| compound | space group | method | result |
|---|---|---|---|
| AlBaPd | Pbcm, No. 57 | r²SCAN | formation energy -0.6 eV atom⁻¹ |
| K2O12TeW3 | P21/c, No. 14 | r²SCAN | 3p-projected electron count per K site in the occupied bands 6.0; K 3p-band center vs. VBM (occupied states) -11.38 eV; 5d-projected electron count per W site in the occupied bands 3.1; W 5d-band center vs. VBM (occupied states) -4.32 eV; 5s-projected electron count per Te site in the occupied bands 1.3; Te 5s-band center vs. VBM (occupied states) -7.46 eV |
| Ga4Ni3Pt | R3, No. 146 | r²SCAN | compression modulus 169 GPa |
| Ce2K3Se6Zr | C2/m, No. 12 | r²SCAN+rVV10 shifted to the HSE06 gap | calculated offset of the absorption onset above the band gap 0.09 eV; photon energy at which the direct absorption coefficient reaches 10 μm⁻¹ 1.28 eV; 589 nm absorption coefficient due to k-conserving transitions 4.1 per μm; ideal solar cell efficiency η (thickness L = 0.5 μm, direct absorption) 16.7 % |